DFT results

1. surface step BH2OC(CH3)(CHC(CH3)(O))* → BHOC(CH3)(CHC(CH3)(O))* + H* on the Mo(321) surface: RPBE//rev-vdW-DF2 transition-state energy relative to the adsorbed reactant 0.34 eV, ETS relative to the gas-phase reactant -1.49 eV
2. bond scission of adsorbed CHCCHCHCCH that gives CHCCHCHCC* and H* on ruthenium (10-11): optB88-vdW//rev-vdW-DF2 (remark: the same calculation in rev-vdW-DF2 missed its lab check) transition-state energy relative to the adsorbed reactant 0.57 eV, ETS relative to the gas-phase reactant -5.79 eV